GGA-PBE gives a (100) slab of ScInN2 in C2/m (20.6 Å thin film) an ionization potential of 4.16 eV. PW91 predicts that Ti substituting for Al (next to 4 P) in Al2PAs in P-4m2 (1 in 16) (remark: doubtful: it includes the strain energy of another functional's geometry) has a substitution energy of 0.93 eV. WC gives the (010) surface of Ni2GeSi in P21/m (5.1 Å film) (remark: doubtful: it includes the strain energy of another functional's geometry) a surface energy of 1.91 J/m². r2SCAN meta-GGA predicts that TlBiCl4 in Cmmm has a calculated band gap of 1.88 eV. DFT-LDA gives WMoSe4 in Pmmn a volume of 19.8 Å³ per atom. MACE-MPA-0+D3(BJ) (machine-learned potential) gives MgZnTe2 in R3m a volume of 30.9 Å³ per atom. PET-OMAD-S (machine-learned potential) gives an As_Sn center (site 2 of 2) in SnGe4 in Cm (sublattice concentration 1/6) a substitution energy of 0.15 eV. GGA-PBEsol predicts that a neutral Co_Ni center in IrCo2NiAl4 in Pmm2 (32-atom simulation cell) (remark: doubtful) has a net spin moment of the cell of 2.141 μB. r2SCAN meta-GGA predicts that a (001) slab of paratellurite (TeO2) (9.3 Å thin film) (remark: doubtful: it includes the strain energy of another functional's geometry) has a surface energy of 0.55 J/m². r2SCAN meta-GGA predicts that a neutral V_O center (site 6 of 7) in Cd2Zn5O7 in R3m (42-site supercell, all Δμ = 0 relative to the elemental phases) (remark: doubtful: it includes the strain energy of another functional's geometry) has a defect formation energy of 3.84 eV. DFT-LDA gives Li8SiGeO8 in Amm2 (remark: doubtful: it includes the strain energy of another functional's geometry) an energy of mixing from Li4GeO4 and Li4SiO4 in the Cmcm structure of 1.160 meV/atom. rev-vdW-DF2 predicts that TiAsCl in P3m1 (remark: doubtful) has a mean electron mass of 0.97 electron masses. DFT-LDA gives Hf3ZrGa2 in Fmm2 (remark: doubtful: it includes the strain energy of another functional's geometry) an energy of mixing from Zr2Ga and Hf2Ga in the I4/mcm structure of 3.325 meV/atom. LAK predicts that TaNbMo2As8 in P1 (remark: doubtful: it includes the strain energy of another functional's geometry) has an energy of formation of -0.29 eV per atom. HSE06@PBE predicts that a (10-10) slab of wurtzite SiC (8.0 Å layer with hydrogen surface passivation) has an electron affinity of 1.66 eV. GGA-PBE gives a (110) slab of MgCdS2 in P4/mmm (15.9 Å thin film) (remark: doubtful: it includes the strain energy of another functional's geometry) a surface energy of 0.26 J/m².